DFT results

low-density a-InGaZnO₄ (ρ = 4.75 g/cm³), O atom (bonded to 4 Zn; 3.74 Å from the defect) at an O vacancy (charge +2; the missing O was bonded to 1 In and 3 Zn; nearest metals In at 2.0 Å, Zn at 2.0 Å, Zn at 2.3 Å, Zn at 3.1 Å and Zn at 3.2 Å) by DFT (r2SCAN) (remark: not checked against measurements; a learned potential made the glass; without the cell's charged background, about 0.2 eV higher per unit of positive charge; with the core hole its sign may differ) -> initial-state O 1s core-level binding energy shift relative to the O average in the defect-free film -0.07 eV, initial-state oxygen 1s core-electron binding energy minus that of the same atom without the defect -0.09 eV